At the optB86b-vdW level, a 2D form of PdTaNbS6 shows an average DOS within approximately ±0.2 eV of the Fermi level of 0.161 states/eV per atom.

According to mBJ, GaAlP2 (#8) (+2.4% [010] uniaxial strain, lateral dimensions fixed) (remark: doubtful) has an electron effective mass m* of 0.37 m₀.